Computed values

thermal ALD of ZrSi2 on Si-terminated ZrSi2(021) (axes c < a < b) from Zr(N(CH3)2)3Cp, then SiH3N(CH3)2, doses: 10 Pa for 2 s then 100 Pa for 10 s, with 5 s purges | a mean-field microkinetic model on optB88-vdW//rev-vdW-DF2 (worse than guessing on published processes) (remark: this model missed its lab check; the model has no sink for the precursor's carbon, so any that stays limits growth; no growth of ZrSi2, with solid Si3N4 favoured; that may be false, as this functional puts deposition too far uphill) | net number of Si atoms deposited per unit area per cycle at 200 °C 0.00 atoms/nm² | net number of Zr atoms deposited per unit area per cycle at 200 °C 0.00 atoms/nm² | net number of Si atoms deposited per unit area per cycle at 300 °C 0.00 atoms/nm² | net number of Zr atoms deposited per unit area per cycle at 300 °C 0.00 atoms/nm² | net number of Si atoms deposited per unit area per cycle at 400 °C 0.015 atoms/nm² | net number of Zr atoms deposited per unit area per cycle at 400 °C 0.0075 atoms/nm²
thermal ALD of TiSi2 on Si/Ti-terminated C54-TiSi2(131) (axes a < b < c) from Ti(N(CH3)2)3Cp, then Si2H6, doses: 10 Pa for 2 s then 100 Pa for 10 s, with 5 s purges | a mean-field microkinetic model on optB88-vdW//rev-vdW-DF2 (worse than guessing on published processes) (remark: this model missed its lab check; the precursor already loosens a ligand as it lands; the model has no sink for the precursor's carbon, so any that stays limits growth; saturation is unsure, as dense layers rebuild the surface; no growth of TiSi2, with solid SiC favoured; that may be false, as this functional puts deposition too far uphill) | net number of Si atoms deposited per unit area per cycle at 400 °C 0.00 atoms/nm² | net number of Ti atoms deposited per unit area per cycle at 400 °C 0.00 atoms/nm²
thermal ALD of TiSi on Si-terminated TiSi(210) (axes b < c < a) from Ti(N(CH3)2)3Cp, then SiH3CH3, doses: 10 Pa for 2 s then 100 Pa for 10 s, with 5 s purges | a mean-field microkinetic model on RPBE//rev-vdW-DF2 (worse than guessing on published processes) (remark: this model missed its lab check; the model has no sink for the precursor's carbon, so any that stays limits growth; no growth of TiSi, with solid SiC favoured; that may be false, as this functional puts deposition too far uphill) | net number of Si atoms deposited per unit area per cycle at 200 °C 0.00 atoms/nm² | net number of Ti atoms deposited per unit area per cycle at 200 °C 0.00 atoms/nm² | net number of Si atoms deposited per unit area per cycle at 300 °C 0.00 atoms/nm² | net number of Ti atoms deposited per unit area per cycle at 300 °C 0.00 atoms/nm²